Calculated properties

Task: estimate the HSE06 on r2SCAN+rVV10 geometries result for a free-standing (100) film of 6 cation layers cut from polar orthorhombic (Pca21) Hf0.5Zr0.5O2 (polar axis c, Hf and Zr in alternate planes, with 4 H2O taken up on each face per 26 Å² cell) (remark: the same calculation in r2SCAN+rVV10 missed its lab check).
Answer: surface energy (mean of both faces, relative to the crystal and free H2O at 0 K) -0.71 J/m² and energy change from the bare film (per H2O taken up, negative if favorable) -0.861 eV

Q: What does r2SCAN+rVV10 give for a vacuum-separated ZrO2 (001) slab containing 5 cation planes and constructed from the nonpolar orthorhombic structure (space group Pbcn) (clean slab, indexed to a 5.0 × 5.6 × 5.2 Å bulk cell) (remark: not checked against measurements; the Pbcn crystal isn't quite a minimum)?
A: The surface energy (mean of both faces) is 1.90 J/m², the energy relative to the bulk monoclinic (P21/c) phase is 813.6 meV per cation and the magnitude of the difference between its faces' vacuum levels is 1.15 eV.

Q: What does LDA on r2SCAN+rVV10 geometries give for an isolated slab with 12 metal-atom layers built from bulk P21/c HfO2 in the (011) orientation (no adsorbates) (remark: not checked against measurements)?
A: The surface energy (mean of both faces) is 1.83 J/m², the energy relative to the bulk monoclinic (P21/c) phase is 355.5 meV per cation and the magnitude of the difference between its faces' vacuum levels is 0.00 eV.